Computed values

Li₂CdBr₄ (I-42m, tetragonal) | r²SCAN+rVV10 | ΔH_f -1.39 eV per atom
Zr6ReSb2 (P-62m) | GGA-PBEsol | ΔH_f -0.54 eV per atom
Cs₂ScInI₆ (P-3m1, trigonal) | r²SCAN+rVV10 | ΔH_f -1.38 eV per atom
AcAuSb₂ (P4/nmm, tetragonal) | r²SCAN+rVV10 | ΔH_f -0.84 eV per atom
ZnGaON (Pmn2₁, orthorhombic) | r²SCAN+rVV10 | ΔH_f -1.19 eV per atom
KAg₂VS₄ (I-42m, tetragonal) | r²SCAN+rVV10 | ΔH_f -0.77 eV per atom
ScBeSi₂ (I4/mmm, tetragonal) | GGA-PBEsol | ΔH_f -0.43 eV per atom
LiIn (Fd-3m) | r²SCAN | ΔH_f -0.36 eV per atom